Simulation summary

Task: estimate the SevenNet-l3i5 (machine-learned potential) result for WCo2Si (space group Fm-3m, cubic).
Answer: lowest optical phonon at the zone centre (negative if imaginary) -48.73 cm⁻¹

Task: estimate the MACE-MPA-0 (machine-learned potential) result for Cu2InGaO4 (space group P-3m1, trigonal).
Answer: lowest optical phonon at the zone centre (negative if imaginary) 44.71 cm⁻¹